Computed values

[DFT-PBEsol] In6P2As3Sb (110) surface (P2/m, #10), 3.4 Å film: E_vac − E_CBM = 4.51 eV
[DFT (LDA)] AgNa2AsS4 (100) surface (I-4, #82), 7.0 Å film: E_vac − E_CBM = 4.33 eV
[HSEsol] Ca2NiWO6 (P21/c), (010) surface, 11.0 Å film: E_vac − E_CBM = 3.21 eV
[DFT (LDA)] NbSe2IBr (P-1, #2), two-dimensional structure, 1 layer: E_vac − E_CBM = 4.37 eV
[DFT-PBEsol] Al5AsSb4 (Imm2), (100) surface, 4.3 Å film: E_vac − E_CBM = 3.82 eV
[DFT-r2SCAN] NaO2Br (010) surface (P2_1/c, #14), 17.0 Å film: E_vac − E_CBM = 2.49 eV
[HSE12s] RuCa2H6 (111) surface (Fm-3m, #225), 16.4 Å film: E_vac − E_CBM = 0.84 eV
[DFT-r2SCAN] Sn3GeSSe7 (Cm, #8), two-dimensional structure, 2 layers (remark: doubtful): E_vac − E_CBM = 5.40 eV